First-principles data

1. Ge: DFT (PBEsol) B_0 68 GPa; vs experimental value: bulk modulus 77.8 GPa
2. WPt in P-1, #2: r2SCAN meta-GGA formation energy per atom -0.16 eV per atom
3. Cu2Ir in Cmcm, #63: vdW-DF3-opt1 (remark: doubtful: it includes the strain energy of another functional's geometry) formation energy per atom 0.15 eV per atom
4. In2Ga2As3Sb in P3m1, #156, ε_biax = +0.5% in the (0001) plane: r2SCAN meta-GGA strain energy 0.520 meV atom⁻¹, average in-plane normal stress (+ tensile, − compressive) 0.608 GPa
5. Ba2N in P4/nmm: HSE06 hybrid DFT lowest Γ-point phonon frequency excluding acoustic modes (imaginary reported as negative) 29.64 cm⁻¹
6. In3Al2P2Bi3 in R3m, #160, at the lattice parameters of In3Al2P2Sb3: GAM average DOS within approximately ±0.2 eV of the Fermi level 0.129 states/eV per atom
7. Ga3Al2AsSb4 in Imm2: r2SCAN meta-GGA direction-averaged hole mass m_h (harmonic mean) 0.120 mₑ
8. Cd3HgSe4 in Cm, #8: HSE06 hybrid DFT theoretical band gap 1.06 eV
9. MgY2Cu in P4/mmm, #123, at the lattice parameters of MgY2Ag: r2SCAN meta-GGA ρλ figure of merit for basal-plane transport 12.88 10⁻¹⁶ Ω m², ρλ figure of merit for c-axis transport 16.54 10⁻¹⁶ Ω m²
10. ZrCu2Ga2 in I4/mmm: DFT (PBEsol) average DOS within approximately ±0.2 eV of the Fermi level 0.435 states/eV per atom, Voigt–Reuss–Hill shear modulus 47.62 GPa, isotropic Young's modulus in the Voigt–Reuss–Hill (VRH) scheme 127.8 GPa, elastic constant C11 166.3 GPa, elastic constant C12 113.4 GPa, elastic constant C13 116.2 GPa
11. Ti4IrZn in P4/mmm, #123: DFT-LDA formation energy per atom -0.46 eV per atom
12. Mg3SSe2 in Immm: r²SCAN-L theoretical band gap 2.48 eV